First-principles data

Compound; Space group; Theory; θ_D^el [K]
W3Mo3Al2; Pmm2; HSEsol; 471.3